Within mTASK, a (001) slab of BaIn (space group Cmcm) (8.2 Å thick) is found to have a work function of 1.77 eV.

Within GAM, a (001) slab of Fe2Al (space group I4_1/amd) (16.7 Å thick) is found to have a magnetic moment of 1.61 μB per atom.

A thin film exposing the (10-10) face of KCoCl3 (ca. 12 Å thick, in the ordered crystal's own setting, outermost K sites occupied by Rb) was studied in DFT-r2SCAN, where its ionization energy equals 5.09 eV.

Within GW (G0W0@HSE06), a neutral S-on-Pt antisite defect in ZrPtSSe3 (space group Pm) (periodic cell with 24 atoms) is found to have a calculated widest gap near the Fermi level of 1.218 eV and a calculated gap between filled and empty levels of 1.218 eV.